Calculated properties

amorphous oxide of In and Ga in the atomic ratio 1:1, O atom (bonded to 1 In and 2 Ga; 3.11 Å from the defect) at an O vacancy holding two H (charge 0; as two H on metals; the missing O was bonded to 3 Ga; nearest metals Ga at 1.6 Å, Ga at 2.1 Å, Ga at 2.4 Å, In at 3.3 Å and Ga at 3.4 Å) by HSE06 on r²SCAN geometries (remark: such values missed their lab check; a learned potential made the glass; includes a lasting rearrangement of the glass) → ¹⁷O quadrupolar coupling constant C_Q 5.92 MHz
amorphous oxide of In and Ga in the atomic ratio 1:5, O atom (bonded to 3 Ga; 3.02 Å from the defect) at an O vacancy holding one H (charge -1; as H on metal; the missing O was bonded to 3 Ga; nearest metals Ga at 1.9 Å, Ga at 2.1 Å, Ga at 2.2 Å, Ga at 3.2 Å and Ga at 3.3 Å) by DFT (r2SCAN) (remark: such values missed their lab check; a learned potential made the glass; metals trap two of the electrons, and in HSE06 such forms are almost never as stable as charge +1) → ¹⁷O quadrupolar coupling constant C_Q 4.90 MHz, EFG tensor asymmetry 0.26
amorphous oxide of In and Ga in the atomic ratio 3:1, O atom (bonded to 3 In and 1 Ga; 2.97 Å from the defect) at an O vacancy (charge 0; the missing O was bonded to 2 In and 1 Ga; nearest metals In at 1.9 Å, In at 2.1 Å, Ga at 2.1 Å, In at 3.4 Å and In at 3.5 Å) by HSE06 on r²SCAN geometries (remark: such values missed their lab check; a learned potential made the glass; it may ionize in a larger cell) → ¹⁷O quadrupolar coupling constant C_Q -3.04 MHz
amorphous oxide of In and Ga in the atomic ratio 1:2, O atom (bonded to 1 In and 2 Ga at 1.83 to 2.14 Å), defect-free, quenched sample 3 by r²SCAN with semicore states (remark: such values missed their lab check; a learned potential made the glass) → ¹⁷O quadrupolar coupling constant C_Q 4.90 MHz
amorphous In-Ga-Zn oxide (In:Ga:Zn = 2:3:1), O atom (bonded to 2 Ga and 1 Zn; 1.70 Å from the defect) at interstitial H (charge +1; as a hydroxyl; nearest metals Ga at 2.6 Å, Ga at 2.6 Å, In at 2.7 Å, Zn at 2.8 Å and Ga at 2.8 Å) by LAK on r²SCAN geometries (remark: such values missed their lab check; a learned potential made the glass; includes a lasting rearrangement of the glass) → ¹⁷O quadrupolar coupling constant C_Q 3.48 MHz
amorphous multicomponent oxide with In, Ga and Zn cations in a mole ratio of 4:1:1, O atom (bonded to 4 In at 2.11 to 2.31 Å), defect-free, quenched sample 6 by LAK on r²SCAN geometries (remark: such values missed their lab check; a learned potential made the glass) → ¹⁷O quadrupolar coupling constant C_Q 2.03 MHz
amorphous In-Zn oxide (In:Zn = 1:3), O atom (bonded to 3 In and 1 Zn; 3.01 Å from the defect) at an O vacancy (charge +2; the missing O was bonded to 2 In and 2 Zn; nearest metals Zn at 2.3 Å, Zn at 2.4 Å, In at 2.5 Å, In at 2.6 Å and Zn at 2.9 Å) by LAK on r²SCAN geometries (remark: such values missed their lab check; a learned potential made the glass) → ¹⁷O quadrupolar coupling constant C_Q 2.35 MHz
amorphous multicomponent oxide with In, Ga and Zn cations in a mole ratio of 2:1:2, O atom (bonded to 1 In and 2 Zn; 3.88 Å from the defect) at an O vacancy holding two H (charge 0; as two H on metals; the missing O was bonded to 2 In and 1 Zn; nearest metals Zn at 2.0 Å, In at 2.1 Å, Zn at 2.9 Å, In at 3.1 Å and Zn at 3.4 Å) by DFT (r2SCAN) (remark: such values missed their lab check; a learned potential made the glass; includes a lasting rearrangement of the glass) → ¹⁷O quadrupolar coupling constant C_Q 4.60 MHz, EFG tensor asymmetry 0.79